With ωB97M-V/SMD//B3LYP-D4, we obtain for the aqueous cleavage of the Si-Si bond of SiH(OH)-SiH2 in the ring SiH(OH)(SiH2)5 (a cluster model of amorphous silicon) by HF (3 extra explicit H2O, [etchant] = 1 M, associative pathway) (remark: this method missed its lab check) a gas-phase electronic contribution to the activation free energy at 25 °C of 79.0 kJ/mol, a continuum solvation contribution to the Gibbs energy of activation at 25 °C of -56.0 kJ/mol, a ZPE part of the Gibbs barrier (25 °C) of 4.9 kJ/mol, a thermal correction to ΔH‡ at 25 °C (ZPE not included) of 1.3 kJ/mol and a −TΔS contribution to ΔG‡ at 25 °C of 47.5 kJ/mol.
With HISS, we obtain for a substitutional calcium impurity at the gallium site neighboring a vacant gallium site in wurtzite gallium nitride (total magnetization (μB): 0 for q = 0, 1 for q = -1) a generalised configuration coordinate offset ΔQ between the 0 and -1 charge states of 2.21 amu^½ Å and a max. atomic displacement, 0/-1 of 0.13 Å.
Calculations on a C atom (bonded to 3 H and C; one of 3 alike) of intact adsorbed GaEt3 on amorphous Al₂O₃ with 7.2 F atoms/nm² (adsorbed at a surface density of 0.90 × 10¹⁴ per cm²) with r2SCAN on r2SCAN+rVV10 geometries (remark: one small patch, and a learned potential made the glass; the surface is metastable, as it has a lower form; a bond of the surface opens) yield a ground-state Bader charge of C of 0.12 e, a Bader charge of C with the core hole (hole charge included) of -1.09 e, an increase in the adsorbate's Bader electron population with the core hole (an overestimate of the charge transfer) of 0.10 and a difference between the highest and lowest initial-state C 1s shifts of like atoms of 0.09 eV.
With r2SCAN+rVV10, we obtain for the band of the rock of CH3 bonded to N (mixed with the antisymmetric N-C stretch of CH3 bonded to N; the 4th highest in wavenumber of 4 such; 4 modes per cell) at the reacting site after the step O-H* + SiMe2(NMe2)2 → O-SiMe(NMe2)2* + CH4 on amorphous SiO2 with 4.1 OH per nm² (1.5 nm² cell) (remark: not checked against measurements; one small patch, and a learned potential made the glass; the product may have lower forms) an IR intensity per cell with the field normal to the surface of 3.3 km/mol.